First-principles data

formula, symmetry, case, functional, density of states N(E) averaged over approximately E_F ± 0.2 eV [states/eV per atom]
YCu4, No. 139, "(001) slab, t_film = 6.7 Å", DFT (LDA), 0.393